Computed values

r²SCAN predicts that Ba₂SrPbTe₂S₂ in P2/m, no. 10 has a maximum zone-centre vibrational frequency of the computational cell of 179.4 cm⁻¹.
HSE gives ReRh₂ intermetallic in Cmcm, no. 63 a mean atomic volume of 13.6 Å³ per atom.
r²SCAN gives Cs6OTe2 in P-3m1 a mean atomic volume of 43.0 Å³ per atom.
SOGGA11 gives B₂PAs in P4̄m2, no. 115 (at a pressure of 12 GPa) a mean atomic volume of 11.7 Å³ per atom.
GGA-PBEsol gives the tantalum copper germanide TaCuGe₂ in P4/nmm, no. 129 a DOS within ~0.2 eV of EF of 0.256 states/eV per atom, a polycrystalline shear modulus in the Voigt-Reuss-Hill approximation of 82.12 GPa, a VRH Young's modulus of 211.0 GPa, a C11 of 256.1 GPa, a C12 of 135.2 GPa and a C13 of 114.2 GPa.
r2SCANh+SOC predicts that GaAlTe2Se in Cc has a calculated E_gap of 2.18 eV.
GGA-PBEsol predicts that Sc₂IrGa intermetallic in Fm3̄m, no. 225 has a compression modulus of 131 GPa.
r²SCAN predicts that the aluminum hafnium tantalum oxide AlHfTaO₆ in P4₂nm, no. 102 (at the lattice parameters of ScHfTaO₆) has a static relative permittivity of 51.0.